crystal	case	functional	remark	ETS − E(separated reactants) [eV]	transition-state energy relative to the adsorbed state [eV]	change in transition-state energy due to the inhibitor (inhibited − uninhibited, most favorable site on each) [eV]
non-crystalline SiO2 with 4.1 surface OH groups per square nanometer	reaction O-H* + Ru(tmm)(CO)3 → O-Ru(CO)3(tmm·H)* (Ru(tmm)(CO)3 = tricarbonyl(trimethylenemethane)ruthenium) at a full inhibitor layer of pivalic acid (bound by tBuCOOH + OH* → C5H9O2* + H2O; 2.8 per nm²), less one molecule per cell,, 1.45 nm² supercell	optB88-vdW//r2SCAN+rVV10	not checked against measurements; an unconfirmed saddle; one patch of a glass that a learned potential made; the slab has a lower form	0.68	1.65	0.78